DFT-HSE06 gives an oxygen–hydrogen defect pair (O_N–H_i) in Si2N2O (disilicon dinitride oxide) (Cmc21, orthorhombic) (charge -1, spin 1/2, about C1 symmetry, nucleus: N with 3 Si at 1.72 to 1.81 Å, 3.58 Å from the atom with the most spin) (remark: this charge is never the stable one) a p-projected spin magnetization within the atom's PAW sphere of 0.007 electrons. DFT-HSE06 predicts that a vacancy of Sr in tetragonal SrTiO3 (I4/mcm) (charge -1, spin 1/2, about C1 symmetry, nucleus: Ti with 6 O at 1.85 to 2.08 Å, 2.08 Å from the atom with the most spin, mean of 2 alike) (remark: this charge is never the stable one; some of the distortion may be the host's own) has a p-projected spin magnetization within the atom's PAW sphere of -0.003 electrons and a d contribution to the site's PAW-sphere spin magnetisation of -0.022 electrons. DFT-HSE06 gives interstitial nitrogen in zinc-blende silicon carbide (3C polytype, charge +2, spin 1/2, about C2v symmetry, nucleus: N with 1 C at 1.26 Å and 2 Si at 1.85 Å, part of the defect and with the most spin) a p-projected spin magnetization within the atom's PAW sphere of 0.355 electrons. DFT-HSE06 predicts that a carbon–hydrogen defect pair (C_O–H_i) in alpha-quartz silica (charge 0, spin 1/2, about C1 symmetry, nucleus: O with 2 Si at 1.61 to 1.62 Å, 2.79 Å from the atom with the most spin) has a p-projected spin magnetization within the atom's PAW sphere of 0.015 electrons. DFT-HSE06 predicts that an aluminum monovacancy in alpha-alumina (charge +3, spin 2, about C1 symmetry, nucleus: O with 3 Al at 1.84 to 1.94 Å, 2.73 Å from the atom with the most spin) (remark: a lower, rearranged state exists; the state is in doubt; the ground state is unsure) has a p-projected spin magnetization within the atom's PAW sphere of 0.577 electrons. DFT-HSE06 predicts that a scandium-on-hafnium substitution in monoclinic hafnium oxide (charge 0, spin 1/2, about C1 symmetry, nucleus: O with 2 Hf at 2.02 to 2.10 Å and 1 Sc at 2.05 Å, 2.76 Å from the atom with the most spin) (remark: a lower, rearranged state exists) has a p-projected spin magnetization within the atom's PAW sphere of 0.029 electrons. DFT-HSE06 gives a nitrogen–hydrogen defect pair (N_O–H_i) in tetragonal germanium dioxide (charge +1, spin 1/2, about Cs symmetry, nucleus: O with 3 Ge at 1.89 to 1.91 Å, 2.66 Å from the atom with the most spin, mean of 2 alike) a p-projected spin magnetization within the atom's PAW sphere of 0.016 electrons. DFT-HSE06 gives a vacancy of O next to a vacancy of Zn in wurtzite ZnO (P63mc) (charge +1, spin 1/2, about C1 symmetry, nucleus: O with 4 Zn at 1.96 to 1.98 Å, 3.02 Å from the atom with the most spin) a p-projected spin magnetization within the atom's PAW sphere of 0.026 electrons. DFT-HSE06 predicts that interstitial C in monoclinic ZrO2 (P21/c) (charge +3, spin 1/2, about C1 symmetry, nucleus: O with 1 C at 1.35 Å and 3 Zr at 2.25 to 2.43 Å, 1.35 Å from the atom with the most spin) (remark: this charge is never the stable one) has a p-projected spin magnetization within the atom's PAW sphere of 0.066 electrons. DFT-HSE06 gives a gallium-on-tin substitution in tetragonal rutile tin dioxide (charge 0, spin 1/2, about C2v symmetry, nucleus: O with 2 Sn at 2.19 Å and 1 Ga at 2.20 Å, with the most spin) a p-projected spin magnetization within the atom's PAW sphere of 0.713 electrons. DFT-HSE06 gives an aluminum–oxygen defect pair (Al_Si–O_i) in β-silicon nitride (charge 0, spin 1/2, about C1 symmetry, nucleus: N with 1 O at 1.44 Å, 2 Si at 1.78 to 1.81 Å and 1 Al at 1.99 Å, 1.44 Å from the atom with the most spin) a p-projected spin magnetization within the atom's PAW sphere of 0.025 electrons. DFT-HSE06 gives N on O's site next to Zn on Ga's site in InGaZnO4 (P2/m) (Ga and Zn ordered in rows, charge +3, spin 1/2, on the O site with 1 Ga and 3 In at a mean 2.15 Å, about C1 symmetry, nucleus: O with 1 N at 1.35 Å and 3 Zn at 2.07 to 2.19 Å, 1.35 Å from the atom with the most spin) a p-projected spin magnetization within the atom's PAW sphere of 0.087 electrons. DFT-HSE06 gives a copper-on-gallium substitution in wurtzite gallium nitride (charge -1, spin 1/2, about Cs symmetry, nucleus: N with 3 Ga at 1.90 to 1.92 Å and 1 Cu at 2.04 Å, 2.04 Å from the atom with the most spin, mean of 2 alike) a p-projected spin magnetization within the atom's PAW sphere of 0.023 electrons. DFT-HSE06 predicts that Cu on Hf's site in HfZrO4 (Pc) (polar orthorhombic phase, Hf and Zr in alternate (001) planes, charge -1, spin 1, about C1 symmetry, nucleus: O with 1 Cu at 1.93 Å and 2 Zr at 2.04 to 2.16 Å, 1.93 Å from the atom with the most spin) has a p-projected spin magnetization within the atom's PAW sphere of 0.229 electrons. DFT-HSE06 predicts that a vacancy of O in HfSiO4 (I41/amd) (charge -3, spin 1/2, about Cs symmetry, nucleus: O with 1 Si at 1.62 Å and 2 Hf at 2.16 to 2.17 Å, 3.69 Å from the atom with the most spin, mean of 2 alike) (remark: the state is in doubt) has a p-projected spin magnetization within the atom's PAW sphere of 0.010 electrons. DFT-HSE06 gives N on O's site next to a vacancy of Ga in β-Ga2O3 (C2/m) (charge +3, spin 1/2, on the Ga site with 4 O at a mean 1.84 Å and the O site with 3 Ga at a mean 1.91 Å, about Cs symmetry, nucleus: N with 3 O at 1.32 to 1.33 Å, part of the defect and with the most spin) a p-projected spin magnetization within the atom's PAW sphere of 0.349 electrons. DFT-HSE06 predicts that the oxygen self-interstitial in bixbyite indium oxide (Ia-3, cubic) (charge +1, spin 1/2, about C1 symmetry, nucleus: O with 1 O at 1.32 Å and 2 In at 2.20 to 2.27 Å, 1.32 Å from the atom with the most spin) has a p-projected spin magnetization within the atom's PAW sphere of 0.324 electrons. DFT-HSE06 predicts that interstitial oxygen in 2H-aluminum nitride (charge -1, spin 1/2, about Cs symmetry, nucleus: N with 4 Al at 1.84 to 1.96 Å, 2.41 Å from the atom with the most spin) (remark: this charge is never the stable one) has a p-projected spin magnetization within the atom's PAW sphere of 0.074 electrons. DFT-HSE06 gives the nitrogen self-interstitial in BN (boron nitride) (F-43m, cubic) (charge +1, spin 1, about D2d symmetry, nucleus: N with 1 N at 1.24 Å and 2 B at 1.49 Å, part of the defect and with the most spin, mean of 2 alike) a p-projected spin magnetization within the atom's PAW sphere of 0.557 electrons. DFT-HSE06 gives a magnesium monovacancy in B1 magnesium oxide (charge +2, spin 2, about D4h symmetry, nucleus: O with 5 Mg at 2.13 to 2.25 Å, with the most spin, mean of 4 alike) (remark: HSE06, which gave the structure, may spread the hole too far) a p-projected spin magnetization within the atom's PAW sphere of 0.616 electrons. DFT-HSE06 gives N on O's site next to interstitial H in anatase TiO2 (I41/amd) (charge +1, spin 1/2, about Cs symmetry, nucleus: O with 3 Ti at 1.92 to 2.05 Å, 2.55 Å from the atom with the most spin, mean of 2 alike) (remark: this charge is never the stable one) a p-projected spin magnetization within the atom's PAW sphere of 0.045 electrons. DFT-HSE06 predicts that a boron–nitrogen defect pair (B_Si–N_Si) in c-silicon (charge -1, spin 1/2, about C3v symmetry, nucleus: N with 3 Si at 1.83 to 1.84 Å, part of the defect, 3.48 Å from the atom with the most spin) (remark: sensitive to the k-mesh) has a p-projected spin magnetization within the atom's PAW sphere of 0.003 electrons.